(114) scheelite strontium tungsten oxide surface by r2SCAN => surface energy γ 0.7 J/m2
(001) monoclinic In6PdSn2 surface [C2, #5] by r2SCAN+rVV10 => surface energy γ 0.6 J/m2